DFT results

Formula & Space group & Case & Functional & Remark & ω_max(Γ) [1/cm] & measured \\
\hline
MoSiC₂ & P4̄m2 & - & PET-MAD-S 1.6 (machine-learned potential) & without LO-TO splitting & 672 & - \\
chalcopyrite copper gallium diselenide & - & (001) biaxial strain, ε∥ = +1.6%, ε⊥ = 0 & PBEsol & without LO-TO splitting & 230 & unstrained CuGaSe2 (chalcopyrite, I-42d): highest zone-centre phonon 273 cm⁻¹ (single crystal, E mode, Raman) \\